Simulation summary

compound, space group, case, theory, BEEF-vdW ensemble standard deviation of the OH adsorption energy [eV], σ_BEEF-vdW(ΔE_ads(Cl)) [eV], BEEF-vdW ensemble spread of the difference between the Cl* and OH* binding energies [eV]
DyCuIn, F-43m, (111) surface, the study of adsorption in BEEF-vdW (on RPBE's structures), 0.34, 0.21, 0.17